First-principles data

## aluminum antimonide in F4̄3m, #216, uniaxial strain ∥ [110]: +1.6%, transverse dimensions constant
r²SCAN+rVV10 results
energy relative to the unstrained cell: 2.392 meV/atom
uniaxial stress, positive in tension: 1.631 GPa

## Sn₄Si₄C₅Ge₃ in P3m1, #156, under biaxial strain of -2.4% in the (0001) plane
rev-vdW-DF2 results
lattice constant a: 3.364 Å
lattice constant c: 27.17 Å
density: 5.395 g/cm³
mean distance to the nearest neighbour: 2.088 Å
shortest distance from Sn to its first shell of neighbours: 2.122 Å
longest distance from Sn to its first shell of neighbours: 2.439 Å